Calculations on Ni5Mg3O8 [R-3m, rhombohedral] with GW (G0W0 from r2SCAN) yield a theoretical minimum direct band gap of 4.25 eV, a theoretical band gap in the presence of spin-orbit coupling of 4.18 eV, an energy separation between the spin-up and spin-down valence band maxima of 0.00 eV, an energy separation between the spin-up and spin-down conduction band minima of 0.18 eV, a spectral weight of the quasiparticle peak at the VBM of 0.71 and a spectral weight of the quasiparticle peak at the CBM of 0.66.
With r2SCAN+rVV10, we obtain for AuNaRbAs [P21/m, monoclinic] an occupation n_4p per Rb atom of 6.0, a centre of gravity of the occupied Rb 4p states with respect to the top of the valence band of -12.01 eV, an occupation n_5d per Au atom of 9.7, a centre of gravity of the occupied Au 5d states with respect to the top of the valence band of -4.00 eV, an occupation n_4s per As atom of 1.8 and a centre of gravity of the occupied As 4s states with respect to the top of the valence band of -10.03 eV.
With r2SCAN, we obtain for Al4Co5Nb [P4/mmm, tetragonal] an elastic stiffness constant C11 of 294 GPa, an elastic stiffness constant C12 of 86.5 GPa, an elastic stiffness constant C13 of 113 GPa, an elastic stiffness constant C33 of 283 GPa, an elastic stiffness constant C44 of 148 GPa and an elastic stiffness constant C66 of 131 GPa.
With r2SCAN+rVV10, we obtain for C28H22Cd3O20P4 [P-1, triclinic] an elastic stiffness constant C24 of 11.2 GPa, an elastic stiffness constant C25 of -4.9 GPa, an elastic stiffness constant C26 of -1.9 GPa, an elastic stiffness constant C34 of 49.9 GPa, an elastic stiffness constant C35 of -25.8 GPa and an elastic stiffness constant C36 of -4.6 GPa.
Calculations on CuAg3S2 [P1, triclinic] with r2SCAN yield an electron effective mass at 15° from the normal to the bc plane of 0.26 m₀, an electron mass 11° off the [011] direction of 0.31 m₀ and an electron mass 15° off the [01−1] direction of 0.52 m₀.
With r2SCAN+rVV10, we obtain for B2 cesium bromide an elastic stiffness constant C11 of 33.5 GPa, an elastic stiffness constant C12 of 10.4 GPa and an elastic stiffness constant C44 of 10.9 GPa. Measurements on it find a C11 of 31 GPa (cesium chloride, single crystal), a C12 of 8.07 GPa (CsCl type, single crystal, 298 K) and a C44 of 7.5 GPa (CsCl structure, single crystal, 298 K, adiabatic, ultrasonic).
Calculations on Ni9MoSc2 [P4/mmm, tetragonal] with r2SCAN yield a plasma frequency of 2.06 eV, an rms band velocity at the Fermi level of 2.49 ×10⁵ m/s, a ρ0λ product of 37.5 ×10⁻¹⁶ Ω m², a minimum plasma frequency of 1.00 eV, a largest principal plasma frequency of 2.43 eV and a ρλ product along the best axis of 26.6 ×10⁻¹⁶ Ω m².
With r2SCAN, we obtain for GaFeMn14 [Cmmm, orthorhombic] an electric field gradient Vzz at Fe of 1.16 ×10²¹ V/m², an asymmetry parameter η of the Fe EFG tensor of 0.23, an electric field gradient Vzz at Ga of 0.95 ×10²¹ V/m², an asymmetry parameter η of the Ga EFG tensor of 0.01, a magnitude of the Ga quadrupole coupling constant of 3.94 MHz and a highest pure quadrupole resonance frequency of gallium of 1.97 MHz.
With r2SCAN, we obtain for calcium metaborate [P63, hexagonal] a me* (DOS) of 3.1 m₀, a Nc at 300 K of 1.4e+20 cm^-3, an energy separation to the next conduction band of 0.07 eV, a valence-band hole effective mass of 7.5 m₀, a hole DOS mass mdh of 4.3 m₀ and a NV (300 K) of 2.3e+20 cm^-3.
Calculations on MgHf2N3 [Pnma] with r2SCAN yield a CIELAB lightness of 61, an a* coordinate in CIELAB color space of 21, a color parameter b* of 42 and a C*ab of 47.
Calculations on D019 Fe3Ge with r2SCAN yield a bulk modulus K of 141 GPa.
Calculations on Au3Ni2Ti3 [P-62m, hexagonal] with r2SCAN yield a distance between the nearest titanium and nickel atoms of 2.55 angstrom and a distance between the nearest nickel and gold atoms of 2.61 angstrom.
Calculations on Sc6Mg2O [Fm-3m] with r2SCAN yield a C_abs/V of a small sphere in water (400–700 nm) of 25 μm²/μm³ and a C_abs/V of a small sphere in water (700–1350 nm) of 6.3 μm²/μm³.
Calculations on Co3HfSc2 [P-3m1, trigonal] with r2SCAN yield a distance between the nearest hafnium and cobalt atoms of 2.68 angstrom and a distance between the nearest scandium and cobalt atoms of 2.69 angstrom.
With r2SCAN+U, we obtain for Na2Fe(PO4)F [Pbcn] a mh* along a of 8.7 m₀ and a hole mass parallel to the c-axis of 28 m₀.
Calculations on CaPd2GeSi [I4mm] with HSE06 yield a theoretical electronic band gap of 0.00 eV.